Computed values

When the reaction Mo(C6H6)(CO)3(g) → Mo(s) + C6H6(g) + 3 CO(g) is calculated with rev-vdW-DF2 (remark: this method missed its lab check, putting depositions too far uphill), the ΔE_elec of reaction is 2.33 eV, the ΔG_rxn (200 °C, each gas at 1 bar) is 0.07 eV, the ΔG_rxn (300 °C, each gas at 1 bar) is -0.36 eV and the ΔG_rxn (400 °C, each gas at 1 bar) is -0.79 eV. We ran rev-vdW-DF2 on the reaction MoBr₄(gas) + 4 SiH₃N(CH₃)₂(gas) ⟶ MoSi₂(solid) + 4 CH₃NCH₂(gas) + 2 SiBr₂(gas) + 8 H₂(gas) (remark: this method missed its lab check, putting depositions too far uphill) and found that its ΔE_elec of reaction is 4.51 eV, its ΔG_rxn (200 °C, each gas at 1 bar) is -1.82 eV, its ΔG_rxn (300 °C, each gas at 1 bar) is -2.92 eV and its ΔG_rxn (400 °C, each gas at 1 bar) is -4.04 eV. We ran optB88-vdW//rev-vdW-DF2 on the reaction 2 CoCp2(g) + 5/2 [Al(N(CH3)2)3]2(g) + 5/2 H2(g) → Co2Al5(s) + 15 CH3NCH2(g) + 10 C2H4(g) (remark: this method missed its lab check, putting depositions too far uphill) and found that its ΔE_elec of reaction is 22.79 eV, its ΔG_rxn (200 °C, each gas at 1 bar) is 6.32 eV, its ΔG_rxn (300 °C, each gas at 1 bar) is 3.18 eV and its ΔG_rxn (400 °C, each gas at 1 bar) is 0.07 eV. We ran RPBE//rev-vdW-DF2 on the reaction Ni(dmap)2(g) + 2 SiH4(g) → NiSi2(s) + CH3N(CH3)CH2C(CH3)O(g) + CH3NCH2(g) + 3/2 C2H2(g) + 11/2 H2(g) + H2O(g) (dmap: 1-dimethylamino-2-propoxide) (remark: this method missed its lab check, putting depositions too far uphill) and found that its ΔE_elec of reaction is 2.96 eV, its ΔG_rxn (200 °C, each gas at 1 bar) is -2.87 eV, its ΔG_rxn (300 °C, each gas at 1 bar) is -3.91 eV and its ΔG_rxn (400 °C, each gas at 1 bar) is -4.97 eV. When the reaction Ir(EtCp)(chd)(g) + 26 H2O(g) → Ir(s) + 13 CO2(g) + 69/2 H2(g) (chd: 1,3-cyclohexadiene) is calculated with r2SCAN+rVV10//rev-vdW-DF2 (remark: this method missed its lab check, putting depositions too far uphill), the ΔE_elec of reaction is 14.32 eV, the ΔG_rxn (200 °C, each gas at 1 bar) is -2.29 eV, the ΔG_rxn (300 °C, each gas at 1 bar) is -4.48 eV and the ΔG_rxn (400 °C, each gas at 1 bar) is -6.77 eV. When the reaction 3 MoO2Br2(g) + 5 Si2Cl6(g) + 15 H2(g) → Mo3Si(s) + 3 SiBr2(g) + 6 SiO(g) + 30 HCl(g) is calculated with RPBE//rev-vdW-DF2 (remark: this method missed its lab check, putting depositions too far uphill), the ΔE_elec of reaction is 29.18 eV, the ΔG_rxn (200 °C, each gas at 1 bar) is 16.78 eV, the ΔG_rxn (300 °C, each gas at 1 bar) is 14.30 eV and the ΔG_rxn (400 °C, each gas at 1 bar) is 11.85 eV. We ran r2SCAN+rVV10//rev-vdW-DF2 on the reaction Ru(CH2CHCHCH2)(PhEt)(g) + 16 CH3CH(CH3)OH(g) → Ru(s) + 16 CH3C(CH3)O(g) + 12 CH4(g) (PhEt: ethylbenzene) (remark: this method missed its lab check, putting depositions too far uphill) and found that its ΔE_elec of reaction is -0.90 eV, its ΔG_rxn (200 °C, each gas at 1 bar) is -11.50 eV, its ΔG_rxn (300 °C, each gas at 1 bar) is -13.37 eV and its ΔG_rxn (400 °C, each gas at 1 bar) is -15.23 eV. When the reaction TiCl4(g) + Si2Cl6(g) + 5 H2(g) → TiSi2(s) + 10 HCl(g) is calculated with rev-vdW-DF2 (remark: this method missed its lab check, putting depositions too far uphill), the ΔE_elec of reaction is 7.47 eV, the ΔG_rxn (200 °C, each gas at 1 bar) is 5.33 eV, the ΔG_rxn (300 °C, each gas at 1 bar) is 4.88 eV and the ΔG_rxn (400 °C, each gas at 1 bar) is 4.45 eV. We ran RPBE//rev-vdW-DF2 on the reaction TaCl5(g) + 3/2 Si3H8(g) → TaSi2(s) + 5/2 SiCl2(g) + 6 H2(g) (remark: this method missed its lab check, putting depositions too far uphill) and found that its ΔE_elec of reaction is 1.88 eV, its ΔG_rxn (200 °C, each gas at 1 bar) is -1.74 eV, its ΔG_rxn (300 °C, each gas at 1 bar) is -2.41 eV and its ΔG_rxn (400 °C, each gas at 1 bar) is -3.09 eV. We ran r2SCAN+rVV10//rev-vdW-DF2 on the reaction 1/2 [RhCl(PF3)2]2(g) + 3/2 SiH2Cl2(g) → RhSi(s) + 2 PF3(g) + 1/2 SiCl2(g) + 3 HCl(g) (remark: this method missed its lab check, putting depositions too far uphill) and found that its ΔE_elec of reaction is 2.29 eV, its ΔG_rxn (200 °C, each gas at 1 bar) is -0.34 eV, its ΔG_rxn (300 °C, each gas at 1 bar) is -0.83 eV and its ΔG_rxn (400 °C, each gas at 1 bar) is -1.33 eV. When the reaction Rh(acac)(CO)2(g) + 3 N2O(g) → Rh(s) + 7 CO(g) + 7/2 H2(g) + 3 N2(g) (acac: acetylacetonate) is calculated with rev-vdW-DF2 (remark: this method missed its lab check, putting depositions too far uphill), the ΔE_elec of reaction is 1.42 eV, the ΔG_rxn (200 °C, each gas at 1 bar) is -6.34 eV, the ΔG_rxn (300 °C, each gas at 1 bar) is -7.70 eV and the ΔG_rxn (400 °C, each gas at 1 bar) is -9.07 eV. We ran RPBE//rev-vdW-DF2 on the reaction Co(CO)3(NO)(g) + 3 SiH3Cl(g) → CoSi2(s) + SiHCl3(g) + 3 CO(g) + 4 H2(g) + NO(g) (remark: this method missed its lab check, putting depositions too far uphill) and found that its ΔE_elec of reaction is 2.18 eV, its ΔG_rxn (200 °C, each gas at 1 bar) is -0.93 eV, its ΔG_rxn (300 °C, each gas at 1 bar) is -1.50 eV and its ΔG_rxn (400 °C, each gas at 1 bar) is -2.08 eV. We ran optB88-vdW//rev-vdW-DF2 on the reaction Ti(N(CH3)2)2Cl2(g) + 13 AlH(CH3)2(g) → Al3Ti(s) + 2 Al(N(CH3)2)(CH3)2(g) + 6 Al(CH3)3(g) + 2 Al(CH3)2Cl(g) + 13/2 H2(g) (remark: this method missed its lab check, putting depositions too far uphill) and found that its ΔE_elec of reaction is -6.29 eV, its ΔG_rxn (200 °C, each gas at 1 bar) is -6.07 eV, its ΔG_rxn (300 °C, each gas at 1 bar) is -6.09 eV and its ΔG_rxn (400 °C, each gas at 1 bar) is -6.11 eV. We ran optB88-vdW//rev-vdW-DF2 on the reaction 3 Ir(CH2CHCH2)(CO)3(g) + 5 SiH3CH3(g) → Ir3Si5(s) + 3 CH3CHCH2(g) + 5/2 C2H4(g) + 9 CO(g) + 17/2 H2(g) (remark: this method missed its lab check, putting depositions too far uphill) and found that its ΔE_elec of reaction is 3.34 eV, its ΔG_rxn (200 °C, each gas at 1 bar) is -6.59 eV, its ΔG_rxn (300 °C, each gas at 1 bar) is -8.45 eV and its ΔG_rxn (400 °C, each gas at 1 bar) is -10.30 eV. We ran RPBE//rev-vdW-DF2 on the reaction 56/9 Al3Sc(s) + Sc(Me-amd)Cp2(g) → 14/3 Al4C3(s) + 47/9 ScH2(s) + 2 ScN(s) + 77/18 H2(g) (Me-amd: N,N'-dimethylacetamidinate) (remark: this method missed its lab check, putting depositions too far uphill) and found that its ΔE_elec of reaction is -3.13 eV, its ΔG_rxn (200 °C, each gas at 1 bar) is -5.57 eV, its ΔG_rxn (300 °C, each gas at 1 bar) is -5.62 eV and its ΔG_rxn (400 °C, each gas at 1 bar) is -5.68 eV. When the reaction Sc(MeCp)3(g) + 3 AlH3(N(CH3)3)(g) → Al3Sc(s) + 3 cyclo[C(CH2)CHCHCHCH](g) + 3 N(CH3)3(g) + 6 H2(g) is calculated with rev-vdW-DF2 (remark: this method missed its lab check, putting depositions too far uphill), the ΔE_elec of reaction is 5.46 eV, the ΔG_rxn (200 °C, each gas at 1 bar) is -0.13 eV, the ΔG_rxn (300 °C, each gas at 1 bar) is -1.15 eV and the ΔG_rxn (400 °C, each gas at 1 bar) is -2.18 eV. We ran rev-vdW-DF2 on the reaction 3 RhCp(CO)2(g) + 4 SiH4(g) → Rh3Si4(s) + 3 CpH(g) + 6 CO(g) + 13/2 H2(g) (remark: this method missed its lab check, putting depositions too far uphill) and found that its ΔE_elec of reaction is -1.60 eV, its ΔG_rxn (200 °C, each gas at 1 bar) is -6.93 eV, its ΔG_rxn (300 °C, each gas at 1 bar) is -7.96 eV and its ΔG_rxn (400 °C, each gas at 1 bar) is -9.00 eV. We ran optB88-vdW//rev-vdW-DF2 on the reaction Rh(C2H4)2Cp(g) + AlI3(g) + 1/2 H2(g) → RhAl(s) + CpH(g) + 2 C2H4(g) + 3/2 I2(g) (remark: this method missed its lab check, putting depositions too far uphill) and found that its ΔE_elec of reaction is 0.98 eV, its ΔG_rxn (200 °C, each gas at 1 bar) is -0.43 eV, its ΔG_rxn (300 °C, each gas at 1 bar) is -0.71 eV and its ΔG_rxn (400 °C, each gas at 1 bar) is -0.99 eV. We ran r2SCAN+rVV10//rev-vdW-DF2 on the reaction Ru(acac)3(g) + SiH3CH3(g) → RuSi(s) + 2 CH2CCCCH2(g) + 6 CO(g) + 19/2 H2(g) (acac: acetylacetonate) (remark: this method missed its lab check, putting depositions too far uphill) and found that its ΔE_elec of reaction is 18.01 eV, its ΔG_rxn (200 °C, each gas at 1 bar) is 5.08 eV, its ΔG_rxn (300 °C, each gas at 1 bar) is 2.88 eV and its ΔG_rxn (400 °C, each gas at 1 bar) is 0.66 eV. We ran rev-vdW-DF2 on the reaction CoSi(s) + SiH4(g) → CoSi2(s) + 2 H2(g) (remark: not checked against measurements) and found that its ΔE_elec of reaction is -0.40 eV, its ΔG_rxn (200 °C, each gas at 1 bar) is -0.92 eV, its ΔG_rxn (300 °C, each gas at 1 bar) is -1.02 eV and its ΔG_rxn (400 °C, each gas at 1 bar) is -1.12 eV. We ran rev-vdW-DF2 on the reaction Ni(iPr-dad)2(g) + 3 Al(CH3)3(g) → NiAl3(s) + 6 CH3CCH(g) + 3/2 C2H2(g) + 4 HCN(g) + 14 H2(g) (iPr-dad: 1,4-diisopropyl-1,4-diazabutadiene) (remark: this method missed its lab check, putting depositions too far uphill) and found that its ΔE_elec of reaction is 25.16 eV, its ΔG_rxn (200 °C, each gas at 1 bar) is 7.81 eV, its ΔG_rxn (300 °C, each gas at 1 bar) is 4.90 eV and its ΔG_rxn (400 °C, each gas at 1 bar) is 1.96 eV. When the reaction Al(CH3CH(CH2)CH3)3(g) + Ru(EtCp)2(g) → RuAl(s) + 2 cyclo[C(CHCH3)CHCHCHCH](g) + 3/2 CH3CH(CH3)CH3(g) + 3/2 CH3C(CH2)CH3(g) + H2(g) is calculated with RPBE//rev-vdW-DF2 (remark: this method missed its lab check, putting depositions too far uphill), the ΔE_elec of reaction is 0.22 eV, the ΔG_rxn (200 °C, each gas at 1 bar) is -3.21 eV, the ΔG_rxn (300 °C, each gas at 1 bar) is -3.84 eV and the ΔG_rxn (400 °C, each gas at 1 bar) is -4.47 eV. We ran r2SCAN+rVV10//rev-vdW-DF2 on the reaction Nb(N(CH3)2)5(g) + 2 SiCl4(g) + 3/2 H2(g) → NbSi2(s) + 5 HCN(g) + 5 CH4(g) + 8 HCl(g) (remark: this method missed its lab check, putting depositions too far uphill) and found that its ΔE_elec of reaction is 12.42 eV, its ΔG_rxn (200 °C, each gas at 1 bar) is 1.55 eV, its ΔG_rxn (300 °C, each gas at 1 bar) is -0.45 eV and its ΔG_rxn (400 °C, each gas at 1 bar) is -2.44 eV. We ran optB88-vdW//rev-vdW-DF2 on the reaction Co(CO)3(NO)(g) → Co(s) + 3 CO(g) + NO(g) (remark: this method missed its lab check, putting depositions too far uphill) and found that its ΔE_elec of reaction is 3.76 eV, its ΔG_rxn (200 °C, each gas at 1 bar) is 1.55 eV, its ΔG_rxn (300 °C, each gas at 1 bar) is 1.14 eV and its ΔG_rxn (400 °C, each gas at 1 bar) is 0.73 eV. When the reaction 2 Co(tmeda)Cl2(g) + SiHCl3(g) + 3 H2(g) → Co2Si(s) + 2 tmeda(g) + 7 HCl(g) (tmeda: tetramethylethylenediamine) is calculated with optB88-vdW//rev-vdW-DF2 (remark: this method missed its lab check, putting depositions too far uphill), the ΔE_elec of reaction is 2.97 eV, the ΔG_rxn (200 °C, each gas at 1 bar) is 0.76 eV, the ΔG_rxn (300 °C, each gas at 1 bar) is 0.34 eV and the ΔG_rxn (400 °C, each gas at 1 bar) is -0.07 eV. When the reaction TaI5(g) + 7/3 [AlCl3]2(g) + 7 H2(g) → Al3Ta(s) + 5/3 AlI3(g) + 14 HCl(g) is calculated with r2SCAN+rVV10//rev-vdW-DF2 (remark: this method missed its lab check, putting depositions too far uphill), the ΔE_elec of reaction is 15.28 eV, the ΔG_rxn (200 °C, each gas at 1 bar) is 11.35 eV, the ΔG_rxn (300 °C, each gas at 1 bar) is 10.55 eV and the ΔG_rxn (400 °C, each gas at 1 bar) is 9.76 eV. When the reaction 9 Cu(P(CH3)3)Cp(g) + 13 [Al(CH3)2Cl]2(g) → Cu9Al4(s) + 9 AlCp(g) + 13 Al(CH3)Cl2(g) + 9 P(CH3)3(g) + 39 CH3(g) is calculated with RPBE//rev-vdW-DF2 (remark: this method missed its lab check, putting depositions too far uphill), the ΔE_elec of reaction is 80.14 eV, the ΔG_rxn (200 °C, each gas at 1 bar) is 42.01 eV, the ΔG_rxn (300 °C, each gas at 1 bar) is 35.13 eV and the ΔG_rxn (400 °C, each gas at 1 bar) is 28.35 eV. We ran RPBE//rev-vdW-DF2 on the reaction 1/3 Ru(s) + Zn(C2H5)2(g) → 1/3 RuZn3(s) + 3/2 C(s) + 5/2 CH4(g) (remark: this method missed its lab check, putting depositions too far uphill) and found that its ΔE_elec of reaction is -2.00 eV, its ΔG_rxn (200 °C, each gas at 1 bar) is -2.76 eV, its ΔG_rxn (300 °C, each gas at 1 bar) is -2.90 eV and its ΔG_rxn (400 °C, each gas at 1 bar) is -3.03 eV. When the reaction Co(iPr-amd)2(g) + AlI3(g) → CoAl(s) + 2 CH3CN(g) + 7/2 C2H4(g) + 2 HCN(g) + 3/2 I2(g) + 3 CH4(g) (iPr-amd: N,N'-diisopropylacetamidinate) is calculated with optB88-vdW//rev-vdW-DF2 (remark: this method missed its lab check, putting depositions too far uphill), the ΔE_elec of reaction is 7.67 eV, the ΔG_rxn (200 °C, each gas at 1 bar) is -0.67 eV, the ΔG_rxn (300 °C, each gas at 1 bar) is -2.22 eV and the ΔG_rxn (400 °C, each gas at 1 bar) is -3.74 eV. When the reaction W(s) + WCl6(g) → 2 WCl3(s) is calculated with optB88-vdW//rev-vdW-DF2 (remark: this method missed its lab check, putting depositions too far uphill), the ΔE_elec of reaction is -1.47 eV, the ΔG_rxn (200 °C, each gas at 1 bar) is -0.51 eV, the ΔG_rxn (300 °C, each gas at 1 bar) is -0.32 eV and the ΔG_rxn (400 °C, each gas at 1 bar) is -0.14 eV. When the reaction 10 Al(CH3)2Cl(g) + TiF4(g) + 7/2 H2(g) → TiAl(s) + 4 Al(CH3)2F(g) + 5 Al(CH3)Cl2(g) + 7 CH4(g) is calculated with optB88-vdW//rev-vdW-DF2 (remark: this method missed its lab check, putting depositions too far uphill), the ΔE_elec of reaction is -4.38 eV, the ΔG_rxn (200 °C, each gas at 1 bar) is -4.00 eV, the ΔG_rxn (300 °C, each gas at 1 bar) is -4.03 eV and the ΔG_rxn (400 °C, each gas at 1 bar) is -4.06 eV. When the reaction 2 Co(acac)2(g) + 9 AlH3(N(CH3)3)(g) → Co2Al9(s) + 5 N(CH3)3(g) + 4 CH3CHCH2(g) + 4 C2H4(g) + 4 HCN(g) + 8 CO(g) + 47/2 H2(g) (acac: acetylacetonate) is calculated with RPBE//rev-vdW-DF2 (remark: this method missed its lab check, putting depositions too far uphill), the ΔE_elec of reaction is 12.36 eV, the ΔG_rxn (200 °C, each gas at 1 bar) is -16.38 eV, the ΔG_rxn (300 °C, each gas at 1 bar) is -21.55 eV and the ΔG_rxn (400 °C, each gas at 1 bar) is -26.74 eV.